Computed values

Crystal, Symmetry, System, Functional, Remark, Net spin moment of the cell [μB], Largest spin moment on one atom [μB]
Ga3AlN4, Pm, "neutral N vacancy (site 1 of 4), calculated in a cell of 32 atoms", DFT-LDA, doubtful, 0.397, 0.051
InAl2BP4, P3m1, "neutral Al vacancy (site 2 of 2), calculated in a cell of 32 atoms", r²SCAN, "doubtful: the moment doesn't fit the electron count, so bands are partly filled on this k-mesh", 0.856, 0.072
W3MoS8, Pmm2, "Sb substituting for S (site 1 of 4), 1 in 16", PBE+rVV10L, "doubtful: the moment doesn't fit the electron count, so bands are partly filled on this k-mesh", 0.818, 0.103
SrZrNb2O8, C2, "As substitutional on O (site 1 of 4), 6.25% As substitution", GGA-PBE, -, 1, 0.291